adsorption system of PCl₃ on hydroxylated HfO₂(-111) (monoclinic phase), 2.3 terminal and 2.3 bridging OH nm^-2 (molecular adsorbate, areal density 0.76 nm⁻²) was studied in rev-vdW-DF2//r2SCAN+rVV10 (remark: not checked against measurements; at best metastable, as a reacted form is lower in r2SCAN+rVV10), where its E_ads (negative for stable adsorption) equals -0.75 eV.